We ran HSE06+D3(BJ) on Sn4TiS4Se6 [P3m1] (at 1 GPa) and found that its calculated bandgap is 0.78 eV.
When CuSi2P3 [Imm2] (at 9 GPa) is calculated with PBE0, the calculated bandgap is 0.84 eV.
Experimentally, unstrained PdSe2 (distorted pyrite-type orthorhombic, Pbca) has a band gap of 0.4 eV. We ran optB86b-vdW on PdSe2 [Pbca] (+2% uniaxial strain along [100]) and found that its calculated bandgap is 0.00 eV.
When SrTiF6 [R-3m] (-2.25% biaxial strain in the (0001) plane) is calculated with GGA-PBEsol, the calculated bandgap is 4.34 eV.
When Mn3Ge (phase not stated) is measured, the band gap is 0 eV (a metal, no gap). When hexagonal Mn3Ge [P63/mmc] is calculated with LDA (VWN), the calculated bandgap is 0.00 eV.
When AuIn3Sb2Te2 [P-4m2] (on the lattice of AgIn3Sb2Te2) is calculated with HSE06 hybrid DFT, the calculated bandgap is 0.00 eV.
When MgLi2TiSe4 [I-4] is calculated with evGW0@r2SCAN, the calculated bandgap is 4.10 eV.
We ran HSE06 hybrid DFT on LiYSSe [R3m] and found that its calculated bandgap is 2.64 eV.
We ran DD-RSH-CAM on AgRb2VO4 [I-42m] (at 2.5 GPa) and found that its calculated bandgap is 5.88 eV.
When Al2Se5 [C2/m] (-2% uniaxial strain along [010]) is calculated with DD-r2SCANH, the calculated bandgap is 2.40 eV.
When TiTaAl2 [Cmmm] is calculated with SCAN, the calculated bandgap is 0.00 eV.
When InAsSnS [R3m] is calculated with HSE06 hybrid DFT, the calculated bandgap is 0.00 eV.
As measured, unstrained AuSn2 (Pbca) has a band gap of 0 eV (a metal, no gap). When AuSn2 [Pnnm] (+4.5% biaxial strain in the (010) plane) is calculated with GGA-PBEsol, the calculated bandgap is 0.00 eV.
When Sr2IrGe [Amm2] is calculated with OFR2, the calculated bandgap is 0.00 eV.
We ran GGA-PBEsol on L1₁-ordered PtCu (at 3 GPa) and found that its calculated bandgap is 0.00 eV.
We ran HSEsol on ZrTi3C2 [Pm] and found that its calculated bandgap is 0.00 eV.